## diffusive transport of zinc along the Ir(111)/TiN(111) coincidence interface (TiN terminated by Ti), 16:13 coincidence cell, rotation angle 13.9°, TiN strained by 0.8% and 0.8%
RPBE results
remark: the same calculation in r2SCAN missed its lab check; an idealized interface; metastable, as the host can rebuild around the defect
energy of the pair of substitutional Zn and a vacancy on Ir sites above the most stable state of Zn there: 1.19 eV